Computed values

- Mn3Fe9Co (#1), (1-12)-oriented surface: DFT (r2SCAN) surface formation energy 2.20 J/m^2
- BiGa(BO3)2 (C2), (11-1) surface: DFT (r2SCAN) surface formation energy 0.76 J/m^2
- AgIn2AsS2 (#9), (11-1)-oriented surface: r2SCAN+rVV10 surface formation energy 0.64 J/m^2
- YGa6 (#125), (100)-oriented surface: DFT (r2SCAN) surface formation energy 0.80 J/m^2
- YRh2 (P63/mmc), (11-23) surface: r2SCAN+rVV10 surface formation energy 2.19 J/m^2
- MgAl2SiN4 (I-42m), (110) surface: r2SCAN+rVV10 surface formation energy 2.57 J/m^2
- InSbSe (#164), (10-13)-oriented surface: DFT (r2SCAN) surface formation energy 0.40 J/m^2
- AgSe2 (#205), (210)-oriented surface: DFT (r2SCAN) surface formation energy 0.37 J/m^2
- NbNiAl (#38), (100)-oriented surface: DFT (r2SCAN) surface formation energy 2.21 J/m^2
- CrHf15O32 (#8), (100)-oriented surface: DFT (r2SCAN) surface formation energy 1.31 J/m^2
- Be2Ge2AsP3 (#5), (20-1)-oriented surface: r2SCAN+rVV10 surface formation energy 1.28 J/m^2
- LiWRu2 (Fm-3m), (210) surface: DFT (r2SCAN) surface formation energy 2.79 J/m^2
- tetra-auricupride (CuAu), (110)-oriented surface: DFT (r2SCAN) surface formation energy 1.29 J/m^2
- ScHf3N4 (#65), (021)-oriented surface: DFT (r2SCAN) surface formation energy 1.66 J/m^2
- Al11O15N (#1), (1-10)-oriented surface: DFT (r2SCAN) (remark: may be polar) surface formation energy 1.72 J/m^2
- Cd3Te2S (#156), (10-10)-oriented surface: r2SCAN+rVV10 surface formation energy 0.48 J/m^2
- Fe8Ga (#148), (2-1-13)-oriented surface: DFT (r2SCAN) surface formation energy 2.34 J/m^2
- Co2GaSn (#225), (331)-oriented surface: DFT (r2SCAN) surface formation energy 1.24 J/m^2
- Fe3PdN (Pm-3m), (110) surface: DFT (r2SCAN) surface formation energy 2.07 J/m^2
- Sc4GaS2 (#63), (012)-oriented surface: DFT (r2SCAN) surface formation energy 1.20 J/m^2
- CdIn2Ga2P4Se (#160), (11-26)-oriented surface: r2SCAN+rVV10 surface formation energy 0.89 J/m^2
- KPbVO4 (#62), (011)-oriented surface: DFT (r2SCAN) surface formation energy 0.37 J/m^2
- Sr2PdSn6 (#64), (223)-oriented surface: DFT (PBEsol) surface formation energy 0.69 J/m^2
- catangasite (CTGS), (12-31)-oriented surface: DFT (r2SCAN) surface formation energy 1.27 J/m^2
- TiNbAs (#62), (001)-oriented surface: DFT (r2SCAN) surface formation energy 1.76 J/m^2
- V2InN (#194), (20-23)-oriented surface: DFT (r2SCAN) surface formation energy 1.63 J/m^2
- YZrRu2 (#123), (211)-oriented surface: DFT (r2SCAN) surface formation energy 2.15 J/m^2
- GaSn2Bi (#160), (01-12)-oriented surface: r2SCAN+rVV10 surface formation energy 0.64 J/m^2
- Pd6Pt3Ga (#11), (31-1)-oriented surface: DFT (r2SCAN) surface formation energy 1.52 J/m^2
- Sc5Ge3 (P63/mcm), (0001) surface, another cut: DFT (PBEsol) surface formation energy 1.48 J/m^2
- Y2PtGe (P21/m), (012) surface: DFT (r2SCAN) surface formation energy 1.10 J/m^2
- Nb3Ga2 (#127), (310)-oriented surface: DFT (r2SCAN) surface formation energy 2.40 J/m^2